diffusion of the pair of substitutional C and a vacancy on Si sites along the (113) twin boundary in C54 TiSi2, lattice parameters labelled so that a < b < c / DFT (PBEsol) (remark: not checked against measurements; may depend on the cell's width) / defect segregation energy with respect to bulk TiSi$_2$ (negative = bound): -2.57 eV